Calculated properties

a free-standing (101) film of 6 cation layers cut from tetragonal (P42/nmc) HfO2, indexed on a 3.6 × 3.6 × 5.2 Å cell, bare, doped with 1 N for O and 1 F for O per 45 Å² cell, dopants in the second cation layer by r2SCAN on r2SCAN+rVV10 geometries (remark: the same calculation in r2SCAN+rVV10 missed its lab check; includes the doped film's leaving its phase; the doped film is only metastable with the dopants in the middle) => segregation energy from the film's middle (negative if favorable) -1.277 eV per N